Calculated properties

| Formula | Symmetry | Case | Functional | Result | observed |
|---|---|---|---|---|---|
| tetragonal GeSiC₂ | P4̄m2 | - | PBE+D3 | volume 11.2 Å³/atom | - |
| PbZrO3 | Pm-3m | at 5 GPa | SevenNet-l3i5 (machine-learned potential) | shear modulus (Hill average) 77.96 GPa; Young's modulus (Hill average) 203.5 GPa; elastic constant C11 330.4 GPa; elastic constant C12 96.08 GPa; elastic constant C44 59.03 GPa; Poisson's ratio (Hill average) 0.305 | PbZrO3 (cubic perovskite, Pm-3m) at ambient pressure: C11 212.3 GPa (single crystal, paraelectric phase, about 151 K above the antiferroelectric transition, Brillouin light scattering), C44 62.6 GPa (single crystal, paraelectric phase, close to the antiferroelectric transition temperature, Brillouin light scattering) |
| trigonal Ge₃Si | P3m1 | - | PBE0 | calculated smallest direct gap 1.516 eV | - |
| hexagonal RuBC | P6̄m2 | at the lattice parameters of CoBC | GGA-PBEsol | density of states within about 0.2 eV of the Fermi level 0.800 states/eV per atom | - |
| tetragonal magnesium ditantalate (MgTa₂O₆) | P4₂/mnm | - | GGA-PBE | lattice constant a 4.777 Å; lattice constant c 9.259 Å; density 7.578 g/cm³; mean distance to the nearest neighbour 2.007 Å | a = 4.713, c = 9.187 Å (trirutile) |
| monoclinic Sc₂GaAl₃N₆ | Cm | - | SCAN | calculated smallest direct gap 2.133 eV | - |
| GaAlSb2 | P3m1 | - | GGA-PBEsol | bulk modulus 53 GPa | - |
| MgCdIn4O8 | F-43m | -1% uniaxial strain along [110] | GGA-PBEsol | calculated smallest direct gap 1.441 eV | - |
| body-centered tetragonal indium metal | - | - | GGA-PBEsol | density 7.442 g/cm³; mean distance to the nearest neighbour 3.278 Å | density 7.31 g/cm³ (distorted ccp) |
| hexagonal Dy₃CoBi₅ | P6₃/mcm | - | GGA-PBE | volume 27.0 Å³/atom | - |
| Cd₂AsI | - | atomically thin sheet | HSE06 hybrid DFT | calculated band gap 0.96 eV | - |
| trigonal TaVCN | P3m1 | +1.5% biaxial strain parallel to (101̄0) | GGA-PBE | calculated band gap 0.00 eV | - |